Calculated properties

| formula | symmetry | case | functional | remark | distance from the Ar defect atom to the nearest Ru site of the perfect lattice [Å] |
|---|---|---|---|---|---|
| RuAl | Pm-3m | Ar on Ru's site near Ru on Al's site | r2SCAN | it's magnetic in only some functionals | 0.27 |